PBE0-D3(BJ)//ωB97X-D3(BJ) run on gaseous MoCl2(CO), name: carbonyldichloromolybdenum (remark: not checked against measurements) finished: vertical detachment energy of the anion = 2.74 eV
CCSD(T)//ωB97X-D3(BJ) run on gaseous TaI, name: tantalum monoiodide (remark: not checked against measurements; includes a large, rough spin-orbit shift; probably a little low, as the bonds to iodine come out too short) finished: vertical detachment energy of the anion = 1.99 eV
PBE0-D3(BJ)//ωB97X-D3(BJ) run on gaseous Ta(NtBu)H, name: (tert-butylimido)hydridotantalum (remark: not checked against measurements; lacks the spin-orbit correction) finished: vertical detachment energy of the anion = 1.06 eV
PBE0-D3(BJ)//ωB97X-D3(BJ) run on gaseous SiEt2Cl2, name: dichlorodiethylsilane (remark: not checked against measurements; the ion is at best metastable) finished: vertical detachment energy of the anion = 2.18 eV
PBE0-D3(BJ)//ωB97X-D3(BJ) run on gaseous Ir(C5Me5)(C2H4)2, name: bis(ethylene)(pentamethylcyclopentadienyl)iridium (remark: not checked against measurements; more diffuse functions might bind the anion more; the ion is at best metastable) finished: vertical detachment energy of the anion = 0.19 eV
CCSD(T)//ωB97X-D3(BJ) run on gaseous C2F3Cl, name: chlorotrifluoroethylene (remark: not checked against measurements) finished: vertical detachment energy of the anion = 2.83 eV
r2SCAN-D4//ωB97X-D3(BJ) run on gaseous Ti(NEt2), name: (diethylamido)titanium (remark: not checked against measurements) finished: vertical detachment energy of the anion = 0.52 eV
r2SCAN-D4//ωB97X-D3(BJ) run on gaseous WF2(NH2), name: amidodifluorotungsten (remark: not checked against measurements) finished: vertical detachment energy of the anion = 0.81 eV
CCSD(T)//ωB97X-D3(BJ) run on gaseous Ti(NEtMe), name: (ethylmethylamido)titanium (remark: not checked against measurements) finished: vertical detachment energy of the anion = 0.90 eV
ωB97M-V//ωB97X-D3(BJ) run on gaseous RhMeCl2, name: dichloro(methyl)rhodium (remark: not checked against measurements) finished: vertical detachment energy of the anion = 3.54 eV
CCSD(T)//ωB97X-D3(BJ) run on gaseous HfF, name: hafnium monofluoride (remark: not checked against measurements; includes a large, rough spin-orbit shift; more diffuse functions might bind the anion more; the ion is at best metastable) finished: vertical detachment energy of the anion = 0.16 eV
CCSD(T)//ωB97X-D3(BJ) run on gaseous AsH2(NEtMe), name: (ethylmethylamino)arsine (remark: not checked against measurements; spin-contaminated; the ion is at best metastable) finished: vertical detachment energy of the anion = 0.70 eV
B2GP-PLYP-D3(BJ)//ωB97X-D3(BJ) run on gaseous CF3CH=CHCF3, name: (E)-1,1,1,4,4,4-hexafluoro-2-butene (remark: not checked against measurements) finished: vertical detachment energy of the anion = 1.19 eV
ωB97M-V//ωB97X-D3(BJ) run on gaseous IrI, name: iridium monoiodide (remark: not checked against measurements; a ground state's spin is unsure; probably a little low, as the bonds to iodine come out too short) finished: vertical detachment energy of the anion = 2.01 eV
B2GP-PLYP-D3(BJ)//ωB97X-D3(BJ) run on gaseous ZrF2(OH)2, name: difluorodihydroxozirconium (remark: not checked against measurements; the ion is at best metastable) finished: vertical detachment energy of the anion = 1.16 eV
CCSD(T)//ωB97X-D3(BJ) run on gaseous N2O, name: nitrous oxide (remark: not checked against measurements; the ion is at best metastable) finished: vertical detachment energy of the anion = 1.39 eV